Calculated properties

With rev-vdW-DF2, we obtain for the band of the Si-O stretch of OH bonded to Mg and Si (one mode per cell) at the reacting site after the step Mg-O-H* + Hf(NMe2)4 → Mg-O-Hf(NMe2)3* + HNMe2 (earlier: MgCp2 binds at O-H and loses Cp as CpH, then H2O replaces the grafted group's Cp with OH, releasing CpH) on Q³ α-cristobalite SiO₂(101) surface (4.9 SiOH nm⁻²) (lateral cell size 1.6 nm²) (remark: such values missed their lab check in r2SCAN+rVV10; the product may have lower forms) a harm. freq. of 819 cm-1. With r2SCAN+rVV10, we obtain for the band of the bend of NH bonded to two Si (mixed with the wag of CH2 bonded to C and Si; one mode per cell) at the reacting site after the step N-H* + Si(nPr)(OMe)3 → N-Si(nPr)(OMe)2* + MeOH on β-Si₃N₄(0001) surface terminated with 6.0 NH₂ and 6.0 NH per nm² (lateral cell size 1.5 nm²) (remark: such values missed their lab check in r2SCAN+rVV10; the product may have lower forms) a harm. freq. of 1232 cm-1. Calculations on the band of the antisymmetric Mo-Cl stretch of Cl bonded to Hf and Mo (one mode per cell) at the reacting site after the step O-H* + MoOCl4 → O-MoOCl3* + HCl on hydroxylated monoclinic HfO₂(-111) with terminal and bridging OH densities of 2.3 and 2.3 nm⁻² respectively (lateral cell size 1.3 nm²) with DFT (PBEsol) (remark: such values missed their lab check in r2SCAN+rVV10; other bonds also changed, which the equation doesn't show; the product may have lower forms; less sure, as it couples to atoms that were held) yield a harm. freq. of 349 cm-1. Calculations on the band of the C-H stretch of CH3 bonded to N (the 3rd highest in wavenumber of 3 such; one mode per cell) at the reacting site after the step SiMe3* → SiMe2* + Me* (earlier: SiMe3(NMe2) dissociates at its bond to NMe2) on Ru(0001) (clean) (lateral cell size 1.0 nm²) with DFT (PBEsol) (remark: such values missed their lab check in r2SCAN+rVV10; the product may have lower forms) yield a harm. freq. of 2624 cm-1. With DFT (r2SCAN), we obtain for the oxygen-hydrogen pair (O_S–Hᵢ) in molybdenite (MoS₂) (P6₃/mmc) (2H polytype, at the measured lattice, charge 0, Cs symmetry, local vibrational mode: the 2nd highest of 4, a bend or wag of H across its bond to O) a harm. freq. of 802 cm-1, a harmonic frequency with the defect's H replaced by D of 614 cm-1 and a harmonic LVM frequency with the defect's ¹⁶O replaced by ¹⁸O of 796 cm-1. Calculations on the band of the antisymmetric deformation of SiH3 bonded to O (one mode per cell) at the reacting site before the step O-H* + O-SiH3* → (O)2SiH2* + H2 (earlier: SiH3(NiPr2) binds at O-H and loses NiPr2 as HNiPr2) on a-InGaZnO₄ with 6.9 surface OH sites per nm² (lateral cell size 1.2 nm²) with r2SCAN+rVV10 (remark: such values missed their lab check in r2SCAN+rVV10; one small patch, and a learned potential made the glass) yield a harm. freq. of 934 cm-1 and a vibrational wavenumber in the harmonic approximation with hydrogen exchanged for deuterium of 678 cm-1.